First-principles data

Within PBE0-D3(BJ)/SMD//B3LYP-D4, F⁻-induced cleavage of the Si–O bond in a Si(OH)3-OGe(OH)3 cluster representing the oxide of SiGe in water (3 additional explicit water molecules, 1 M etchant, associative mechanism) (remark: this method missed its lab check) is found to have a Gibbs energy of activation at 25 °C taken as the largest increase from the reactants or any preceding minimum of 52.7 kJ mol⁻¹ and a lg(k/s⁻¹) per bond from Eyring theory at 25 °C and c(etchant) = 1 mol/L of 3.6.
Within ωB97M-V//ωB97X-D3(BJ), the gas-phase dissociation SiH3(iPr)⁺ → SiH3 + iPr⁺ (remark: not checked against measurements) is found to have a dissociation energy at 0 K of 1.43 eV.
the reaction NbBr5* + Si* → NbBr4* + SiBr* on Si-terminated NbSi2(10-12) was studied in optB88-vdW//rev-vdW-DF2 (remark: this method puts whole depositions too far uphill), where its energy change of the surface reaction, each species adsorbed on its own equals -0.70 eV.
An O atom (bonded to 1 In, 1 Ga and 2 Zn; 2.99 Å from the defect) at an O vacancy (charge 0; the missing O was bonded to 3 In and 1 Zn; nearest metals Zn at 1.7 Å, In at 1.8 Å, In at 2.2 Å, In at 2.6 Å and Zn at 3.5 Å) in amorphous In-Ga-Zn-O (In:Ga:Zn = 2:1:1) was studied in LAK on r2SCAN geometries (remark: such values missed their lab check; a learned potential made the glass; the sign means little, as η is near 1), where its ¹⁷O NMR quadrupolar coupling parameter C_Q equals 2.40 MHz.
Within B2GP-PLYP-D3(BJ)//ωB97X-D3(BJ), the gas-phase ion-pair formation e⁻ + ZrH(NHMe)3 → ZrH(NHMe)2⁺ + NHMe⁻ + e⁻ (remark: not checked against measurements) is found to have a thermodynamic threshold (T = 0 K) of 9.66 eV.
tetragonal Pt-Al compound Pt8Al21 (I41/a) was studied in rev-vdW-DF2, where its cell volume per atom equals 15.7 A^3/atom.
Within PBE0-D3(BJ)//ωB97X-D3(BJ), the gas-phase dissociative ionization e⁻ + TeMe2 → TeMe⁺ + CH3 + 2 e⁻ (remark: not checked against measurements) is found to have a thermodynamic threshold (T = 0 K) of 10.52 eV.
The reaction Zr(NMe2)* + F* + Ga(NMe2)3(g) → Zr(NMe2)2* + GaF(NMe2)2(g) at a top Zr atom (originally bonded to 6 F) on β-ZrF4(100) (1.54 nm² cell) was studied in r2SCAN+rVV10 (remark: not checked against measurements; a state may be metastable), where its reaction energy of ligand uptake equals 0.35 eV.